DFT results

## Cs2PtCl4 [P4/mmm], Cu substituting for Pt, 1 in 4
DD-RSH-CAM results
calculated largest energy gap near the Fermi level: 6.649 eV
calculated energy separation between the highest filled and lowest empty states: 6.649 eV
M_tot per cell: 1 μB
largest single-site spin moment (m_max): 0.855 μB